Calculated properties

1. orthorhombic IrPtAl₂ (Cmme), lattice parameters set to IrCuAl₂ values: DFT-HSE06 DOS within ~0.2 eV of EF 0.328 states/eV per atom
2. tetragonal MoRuAg (I4mm): DFT (LDA) DOS within ~0.2 eV of EF 0.725 states/eV per atom, Fermi-surface average of vF 4.338 10⁵ m/s
3. monoclinic Nb₂Mo₃ (C2/m): DFT-HSE06 DOS within ~0.2 eV of EF 0.404 states/eV per atom
4. tetragonal HfZr₃Zn₂ (P4mm): DFT (LDA) DOS within ~0.2 eV of EF 1.049 states/eV per atom